First-principles data

Q: What does OFR2 give for TaNb6WC4 (P3m1)?
A: The density of states within about 0.4 eV of the Fermi energy is 0.420 states/eV per atom.

Task: estimate the DD-r²SCANH result for Al2GeSe (I-42d) (-2.4% biaxial strain in the (001) plane, other dimensions held).
Answer: theoretical Eg (direct) 2.105 eV

Q: What does rMS-RPBEl give for C2H2Cl4 (P21/c) (remark: doubtful)?
A: The reciprocal of the direction-averaged inverse hole effective mass is 3.108 mₑ.

Q: What does HSEsol give for Ga5Cd3Mg (Fmm2) (+2.4% shear strain between [100] and [001])?
A: The density of states within about 0.2 eV of the Fermi energy is 0.321 states/eV per atom.